First-principles data

| compound | space group | method | average volume per atom [Å^3/atom] |
|---|---|---|---|
| CuZnMn₃O₈ | Cm | GGA-PBE | 10.4 |
| LuAgS₂ | I4₁md | r²SCAN | 21.0 |
| Ba(PF₆)₂ | P3̄m1 | r2SCAN+rVV10 | 13.2 |
| Pr₂MgPtO₆ | P2₁/c | r²SCAN | 12.3 |